DFT results

With GGA-PBEsol, we obtain for a 2D slab of InAlGaSe2S an energy of mixing from InGa2Se2S and InAl2Se2S as such sheets of -8.683 meV/atom.